| crystal | space group | case | functional | remark | result |
|---|---|---|---|---|---|
| nickeline (nickel arsenide) | - | +1.5% uniaxial strain along [11-20] | GGA-PBE | doubtful | average band velocity magnitude at EF 5.225 10⁵ m/s |
| cubic HgSb3 | Pm-3m, cubic | - | r²SCAN | doubtful | average band velocity magnitude at EF 6.997 10⁵ m/s |
| tetragonal PbSiSn2 | P-4m2, tetragonal | - | BLYP | - | average band velocity magnitude at EF 5.437 10⁵ m/s; Hill-averaged shear modulus GH 18.01 GPa; Hill-averaged Young's modulus 45.26 GPa; elastic stiffness constant C11 56.26 GPa; elastic stiffness constant C12 14.03 GPa; elastic stiffness constant C13 22.42 GPa |
| simple cubic antimony | - | - | MS2 | - | average band velocity magnitude at EF 15.90 10⁵ m/s |
| rhombohedral GaInNSb | R3m, rhombohedral | +2% biaxial strain in the (0001) plane, other dimensions held | GGA-PBEsol | doubtful | average band velocity magnitude at EF 4.481 10⁵ m/s; ΔE vs. the undeformed cell 7.227 meV atom⁻¹ |
| B1 zirconium nitride | - | - | revPBE | doubtful | average band velocity magnitude at EF 9.966 10⁵ m/s |
| L12 Fe3Ni | Pm-3m | -3.6% biaxial strain in the (111) plane, other dimensions held | GGA-PBE | doubtful | average band velocity magnitude at EF 2.465 10⁵ m/s |
| Mn2PBr | R3m | - | rev-vdW-DF2 | - | average band velocity magnitude at EF 2.034 10⁵ m/s; max. atomic spin moment ms 3.464 Bohr magnetons |
| cubic Ga3Li | Pm-3m, cubic | on the lattice of LiAl3 | r²SCAN | doubtful | average band velocity magnitude at EF 13.81 10⁵ m/s |
| alpha-zirconium | P63/mmc, hexagonal | - | GGA-PBEsol | doubtful | average band velocity magnitude at EF 2.935 10⁵ m/s |
| trigonal CuGaOSe | P3m1, trigonal | - | PBE+U | doubtful | average band velocity magnitude at EF 3.335 10⁵ m/s |
| L11 CuNi | - | - | WC | - | average band velocity magnitude at EF 3.506 10⁵ m/s; max. atomic spin moment ms 0.201 Bohr magnetons |